Computed values

Calculations on the (11-20) face of La$_{2}$YLuO$_{6}$ (space group P3m1) (3.8 Å thin film) with WC yield an electron affinity χ of 1.02 eV. Calculations on a sheet of Ga$_{4}$Te$_{2}$SeS with r2SCAN (remark: doubtful) yield an electron affinity χ of 3.95 eV. Calculations on the (11-20) surface of CaFCl (space group P63/mmc) (7.9 Å film) with PBE+D3(BJ) yield an electron affinity χ of 1.18 eV. With LDA, we obtain for the (11-20) face of In$_{3}$P$_{2}$As (space group P3m1) (8.3 Å thin film) an electron affinity χ of 4.19 eV. With MS2, we obtain for the (110) face of GaAs (16.3 Å thin film) an electron affinity χ of 4.09 eV. In the lab, it shows an electron affinity of 4.07 eV (single crystal, (110) face, photoelectric threshold minus gap). With PBEsol, we obtain for the (11-20) face of hexagonal La$_{2}$O$_{3}$ (5.9 Å thin film) an electron affinity χ of 1.30 eV. When La2O3 (P-3m1) is measured, the electron affinity is 1.9 eV. Calculations on the (11-20) surface of K2PtSi2 (space group P-3m1) (11.5 Å film) with revPBE yield an electron affinity χ of 3.26 eV. Calculations on the (100) face of alpha-cristobalite SiO$_{2}$ (space group P4$_{1}$2$_{1}$2) (5.0 Å thin film) with r2SCAN+rVV10 yield an electron affinity χ of 2.27 eV. In experiments on SiO2 (phase not stated), the electron affinity is 0.9 eV. With LDA, we obtain for the (11-20) face of Ca$_{2}$PI (space group R-3m) (12.9 Å thin film) an electron affinity χ of 2.68 eV. Calculations on the (001) face of Ge (H-capped slab of thickness 8.5 Å) with PBEsol yield an electron affinity χ of 3.56 eV. Calculations on the (11-20) face of SnGeSeTe (space group R3m) (8.4 Å thin film) with r2SCAN yield an electron affinity χ of 4.00 eV. With optB86b-vdW, we obtain for a sheet of WSeTe (space group Imm2) (2 layers thick) an electron affinity χ of 3.87 eV. With HSE06, we obtain for the (11-20) face of Al$_{2}$AsBi (space group P3m1) (4.2 Å thin film) an electron affinity χ of 3.39 eV. Calculations on the (11-20) face of InGaZnO$_{4}$ (space group R3m) (8.3 Å thin film) with TPSS yield an electron affinity χ of 4.49 eV. Calculations on the (11-20) face of BaCd$_{2}$Sb$_{2}$ (space group P-3m1) (9.7 Å thin film) with PBE+D4 yield an electron affinity χ of 3.11 eV. With LDA, we obtain for the (100) face of Cu$_{3}$In$_{2}$AlO$_{6}$ (space group C2/m) (21.4 Å thin film) an electron affinity χ of 5.90 eV.